DFT results

rev-vdW-DF2 predicts that Sc(Me-amd)Cp2 adsorbed on Al/Sc-terminated Al3Sc(111) precovered with 10.3 Sc per nm² (2.03 nm² cell, Me-amd: N,N'-dimethylacetamidinate) (remark: the program warned about an electronic state; an adsorbate's ring lies on the surface, and has nearly left its metal; an adsorbed state may be short-lived; it may split as it lands) has a minimum Sc(ads)-Sc(surf) bond distance of 3.37 Å, a shortest N-Sc distance (adsorbate N, surface Sc) of 2.09 Å, a shortest C-Sc distance (adsorbate C, surface Sc) of 2.33 Å, a shortest H-Sc distance (adsorbate H, surface Sc) of 2.06 Å, a length of the longest Sc-N bond within the adsorbed species of 2.27 Å and a length of the longest C-N bond within the adsorbed species of 1.48 Å.